{"compound": "Ni3Pd11Sb2", "space_group": "C2/m", "system": "double counting: fixed, bands: r2scan, kelvin: 600", "method": "r2SCAN+DMFT at 600 K with a fixed double counting", "relative DMFT spectral weight of the magnetic ions at the poorer gap edge (taken as 0 for no gap or a gap set by a wide band) [%]": 0.00}
{"compound": "Fe3GeNbSc", "space_group": "P6_3mc", "method": "r2SCAN meta-GGA", "heat of formation [eV per atom]": -0.3}
{"compound": "Mo2Ni3Si", "space_group": "P63/mmc", "method": "r2SCAN meta-GGA", "shear modulus μ [GPa]": 145, "Young's modulus of elasticity [GPa]": 367}
{"compound": "SrCu3SbO5", "space_group": "P-1", "method": "r2SCAN meta-GGA", "heat of formation [eV per atom]": -1.4}
{"compound": "C2SiV3", "space_group": "P6_3/mmc", "method": "PBEsol+DMFT at 600 K with a fixed double counting, paramagnetic", "Eg (DMFT, paramagnetic) [eV]": 0.0, "DMFT mass renormalization": 1.22, "electronic specific heat coefficient γ per formula unit from dynamical mean-field theory [mJ/(mol K²)]": 12.9, "highest DMFT-calculated instantaneous local moment along the quantization axis [μ_B]": 1.78, "largest long-time local moment (z component, paramagnetic DMFT) [μ_B]": 0.22}
{"compound": "AlNO4(10-10) surface", "space_group": "P6_1", "method": "r2SCAN meta-GGA", "γ_surf [J/m²]": 0.5}
{"compound": "CrO6SrTi", "space_group": "P-1", "system": "ISPIN = 1", "method": "r2SCAN meta-GGA", "mean atomic volume [A^3/atom]": 14}
{"compound": "MgBeO2", "space_group": "Pmn21", "method": "r2SCAN meta-GGA", "mean atomic volume [A^3/atom]": 8}
{"compound": "Ge4HfMnNiZn2", "space_group": "Cmcm", "method": "r2SCAN meta-GGA", "crystal density [g/cm³]": 8.47, "formation energy ΔEcp relative to the most competing phases [meV/atom]": 81, "cohesive energy of the solid [eV per atom]": 3.87, "total DOS at the Fermi energy [per eV per atom]": 0.29}
{"compound": "FeO3Rh", "space_group": "R3m", "method": "r2SCAN+U", "mean atomic volume [A^3/atom]": 11}
{"compound": "Nb6C", "space_group": "P-1", "method": "r2SCAN meta-GGA", "heat of formation [eV per atom]": -0.2}
{"compound": "BeF6Mn", "space_group": "Cc", "method": "r2SCAN+U", "shear modulus μ [GPa]": 29, "Young's modulus of elasticity [GPa]": 61}